DFT results

OH-terminated amorphous HfO2 (6.7 OH nm⁻²), O atom (bonded to H and Si, and to Hf of the surface; donating an H bond to O) of intact adsorbed SiMe3(OH), surface coverage 0.84 nm⁻² by HSE06 ΔSCF on r2SCAN+rVV10 geometries (remark: not checked against measurements; one small patch, and a learned potential made the glass) => core-level O 1s binding-energy shift (relative to O bonded to H and Si in gaseous SiMe3(OH)) -1.22 eV
dissociation of adsorbed NH3 into NH2* and H* on Ru(10-15) bearing 1.2 2,4-dimethylpentadienyl per nm², 1.69 nm² cell, dmpd: 2,4-dimethylpentadienyl by RPBE//rev-vdW-DF2 (remark: the clean surface's cell may differ in width) => transition-state destabilization relative to the clean surface, both energies referenced to the gas (positive = less stable) 0.31 eV